Computed values

Formula; Symmetry; Functional; Remark; Result
SeS2; P1; r2SCAN and r2SCAN+rVV10; signs depend on the cell's orientation; "ionic Pockels tensor component r62^ion 2.43 pm/V; ionic Pockels tensor component r21^ion 0.91 pm/V; ionic Pockels tensor component r22^ion 1.29 pm/V; ionic Pockels tensor component r52^ion -0.62 pm/V; ionic Pockels tensor component r63^ion -0.08 pm/V; ionic Pockels tensor component r41^ion -0.11 pm/V"
Zr4O5N2; I4cm; r2SCAN meta-GGA; signs depend on the cell's orientation; "ionic Pockels tensor component r13^ion -0.39 pm/V; ionic Pockels tensor component r33^ion -0.12 pm/V; ionic Pockels tensor component r51^ion -0.04 pm/V"
CrBa3O6; Cmc21; r2SCAN meta-GGA; signs depend on the cell's orientation; "ionic Pockels tensor component r33^ion 3.10 pm/V; ionic Pockels tensor component r51^ion -1.97 pm/V; ionic Pockels tensor component r13^ion -1.13 pm/V; ionic Pockels tensor component r42^ion -2.82 pm/V; ionic Pockels tensor component r23^ion 1.23 pm/V"
BeHgTe2; P-4m2; r2SCAN and r2SCAN+rVV10; signs depend on the cell's orientation; "ionic Pockels tensor component r51^ion 6.84 pm/V; ionic Pockels tensor component r13^ion -0.06 pm/V"
MoO3; Pc; r2SCAN meta-GGA; signs depend on the cell's orientation; "ionic Pockels tensor component r33^ion -28.1 pm/V; ionic Pockels tensor component r62^ion -25.2 pm/V; ionic Pockels tensor component r11^ion -18.7 pm/V; ionic Pockels tensor component r21^ion -13.6 pm/V; ionic Pockels tensor component r31^ion 7.12 pm/V; ionic Pockels tensor component r23^ion 5.91 pm/V"
ZnN2H4Te; P21; r2SCAN and r2SCAN+rVV10; signs depend on the cell's orientation; "ionic Pockels tensor component r12^ion 0.60 pm/V; ionic Pockels tensor component r61^ion 0.24 pm/V; ionic Pockels tensor component r32^ion 0.78 pm/V; ionic Pockels tensor component r22^ion 0.37 pm/V; ionic Pockels tensor component r41^ion 0.23 pm/V; ionic Pockels tensor component r63^ion 0.07 pm/V"
ScLiP2O7; P21; r2SCAN meta-GGA; signs depend on the cell's orientation; "ionic Pockels tensor component r22^ion 1.45 pm/V; ionic Pockels tensor component r32^ion 1.00 pm/V; ionic Pockels tensor component r43^ion 0.57 pm/V; ionic Pockels tensor component r61^ion -0.32 pm/V; ionic Pockels tensor component r63^ion -0.34 pm/V; ionic Pockels tensor component r52^ion -0.19 pm/V"
In4P6N12S; Cm; r2SCAN meta-GGA; signs depend on the cell's orientation; "ionic Pockels tensor component r11^ion -6.17 pm/V; ionic Pockels tensor component r21^ion -4.61 pm/V; ionic Pockels tensor component r31^ion -2.86 pm/V; ionic Pockels tensor component r51^ion -1.86 pm/V; ionic Pockels tensor component r13^ion -1.15 pm/V; ionic Pockels tensor component r62^ion -1.57 pm/V"
WOF4; I4; r2SCAN and r2SCAN+rVV10; signs depend on the cell's orientation; "ionic Pockels tensor component r33^ion 6.74 pm/V; ionic Pockels tensor component r13^ion 0.90 pm/V; ionic Pockels tensor component r51^ion -0.03 pm/V; ionic Pockels tensor component r41^ion 0.03 pm/V"
LiTcO4·3H2O; P63mc; r2SCAN and r2SCAN+rVV10; signs depend on the cell's orientation; "ionic Pockels tensor component r13^ion -0.27 pm/V; ionic Pockels tensor component r33^ion 0.57 pm/V; ionic Pockels tensor component r51^ion 0.30 pm/V"
HfLaO2N; I212121; r2SCAN meta-GGA; signs depend on the cell's orientation; "ionic Pockels tensor component r52^ion 4.25 pm/V; ionic Pockels tensor component r63^ion 3.44 pm/V; ionic Pockels tensor component r41^ion 1.11 pm/V"
MoO2F2; Pmc21; r2SCAN and r2SCAN+rVV10; signs depend on the cell's orientation; "ionic Pockels tensor component r33^ion 10.7 pm/V; ionic Pockels tensor component r13^ion 1.12 pm/V; ionic Pockels tensor component r23^ion -0.63 pm/V; ionic Pockels tensor component r51^ion 0.17 pm/V; ionic Pockels tensor component r42^ion 0.11 pm/V"
TlCsBr4; P212121; r2SCAN and r2SCAN+rVV10; signs depend on the cell's orientation; "ionic Pockels tensor component r52^ion 3.19 pm/V; ionic Pockels tensor component r63^ion 1.08 pm/V; ionic Pockels tensor component r41^ion 0.77 pm/V"
WCaON2; P1; r2SCAN meta-GGA; signs depend on the cell's orientation; "ionic Pockels tensor component r33^ion -36.8 pm/V; ionic Pockels tensor component r13^ion -20.7 pm/V; ionic Pockels tensor component r51^ion -14.3 pm/V; ionic Pockels tensor component r23^ion -11.8 pm/V; ionic Pockels tensor component r31^ion 11.2 pm/V; ionic Pockels tensor component r12^ion -8.52 pm/V"
CuY3SiSe7; P63; r2SCAN meta-GGA; signs depend on the cell's orientation; "ionic Pockels tensor component r13^ion 1.08 pm/V; ionic Pockels tensor component r33^ion -0.24 pm/V; ionic Pockels tensor component r51^ion 0.28 pm/V; ionic Pockels tensor component r41^ion -0.05 pm/V"
ordered In0.5Al0.5Sb; P-4m2; r2SCAN and r2SCAN+rVV10; signs depend on the cell's orientation; "ionic Pockels tensor component r51^ion -0.45 pm/V; ionic Pockels tensor component r13^ion -0.88 pm/V"